We ran rev-vdW-DF2 on SnMoCl4 in P2/m and found that its formation enthalpy is -0.81 eV atom⁻¹.